| Crystal | System | Theory | Remark | Result |
|---|---|---|---|---|
| gas-phase formation of TiHBr3 and SiHBrCl2 from TiBr4 and SiH2Cl2 via ligand exchange | - | r2SCAN-D4//ωB97X-D3(BJ) | not checked against measurements; part of the path wasn't followed, so the barrier may be higher | ΔH‡(298 K) from separated reactants on the singlet surface 104.7 kJ/mol |
| gas-phase ligand exchange Mo(N(CH3)2)4 + BH3 → MoH(N(CH3)2)3 + BH2N(CH3)2 | - | ωB97M-V//ωB97X-D3(BJ) | not checked against measurements | enthalpy of the transition state at 298 K relative to the separated reactants for step 2 of 2 on the triplet pathway -86.7 kJ/mol |
| the gas-phase reaction SiCl(CH3)3 + Si(CH3)(OSiH3)3 → Si(CH3)4 + SiCl(OSiH3)3 | second reactant: a molecular model of a methyl; surface modeled: a low-k organosilicate | PBE0-D3(BJ)//ωB97X-D3(BJ) | not checked against measurements; another of the model's groups binds in the highest saddle, which may lie too low | relative enthalpy ΔH of the singlet TS in step 1 of 2 at 298 K (separated reactants as zero) 213.1 kJ/mol |
| gas-phase formation of HfHCl3 and SiHCl3 from HfCl4 and SiH2Cl2 via ligand exchange | - | r2SCAN-D4//ωB97X-D3(BJ) | not checked against measurements; a lower saddle may exist | relative enthalpy ΔH of the singlet TS in step 1 of 2 at 298 K (separated reactants as zero) 96.0 kJ/mol |
| gas-phase silylation RuCp2 + SiH4 → Ru(SiH3)Cp + CpH | - | PBE0-D3(BJ)//ωB97X-D3(BJ) | not checked against measurements | relative enthalpy ΔH of the singlet TS in step 2 of 2 at 298 K (separated reactants as zero) 141.5 kJ/mol |
| gas-phase formation of RhH(CH2CHCH2)2 and BH2CH2CHCH2 from Rh(CH2CHCH2)3 and BH3 via ligand exchange | - | PW6B95-D3(BJ)//ωB97X-D3(BJ) | not checked against measurements; a lower saddle may exist | relative enthalpy ΔH of the singlet TS in step 2 of 2 at 298 K (separated reactants as zero) -20.5 kJ/mol |
| insertion RhH(CO)4(g) + SiH2(g) → Rh(SiH3)(CO)4(g) | - | PW6B95-D3(BJ)//ωB97X-D3(BJ) | the same calculation in ωB97M-V missed its lab check on activation energies; a lower saddle may exist | relative enthalpy ΔH of the singlet TS in step 1 of 2 at 298 K (separated reactants as zero) -49.7 kJ/mol |
| gas-phase ligand exchange Ru(Me-amd)2(CO)2 + Si2H6 → RuH(Me-amd)(CO)2 + CH3NC(CH3)N(CH3)SiH2SiH3 | Me-amd: N,N'-dimethylacetamidinate | ωB97M-V//ωB97X-D3(BJ) | not checked against measurements | relative enthalpy ΔH of the singlet TS in step 2 of 2 at 298 K (separated reactants as zero) 62.7 kJ/mol |
| gas-phase silylation Pt(CH3)2(cod) + Si2H6 → Pt(SiH3)(CH3)(cod) + SiH3CH3 | cod: 1,5-cyclooctadiene | PBE0-D3(BJ)//ωB97X-D3(BJ) | not checked against measurements | relative enthalpy ΔH of the singlet TS in step 1 of 2 at 298 K (separated reactants as zero) 66.3 kJ/mol |
| gas-phase ligand exchange TiCpCl3 + Al(CH3)3 → Ti(CH3)CpCl2 + Al(CH3)2Cl | - | r2SCAN-D4//ωB97X-D3(BJ) | not checked against measurements | relative enthalpy ΔH of the singlet TS in step 2 of 2 at 298 K (separated reactants as zero) 7.1 kJ/mol |
| gas-phase addition pathway from WO2Cl2 + NH3 to W(NH2O)(OH)Cl2 | - | CCSD(T)//ωB97X-D3(BJ) | not checked against measurements; DFT didn't confirm the whole path; part of the path wasn't followed, so the barrier may be higher; strong spin-orbit coupling is left out; its basis overbinds saddles with such heavy atoms, so the barrier is probably too low | relative enthalpy ΔH of the singlet TS in step 2 of 2 at 298 K (separated reactants as zero) 403.9 kJ/mol |
| gas-phase formation of BHCl2 and Al(CH3)2Cl from BCl3 and AlH(CH3)2 via ligand exchange | - | PBE0-D3(BJ)//ωB97X-D3(BJ) | not checked against measurements | relative enthalpy ΔH of the singlet TS in step 2 of 2 at 298 K (separated reactants as zero) -114.5 kJ/mol |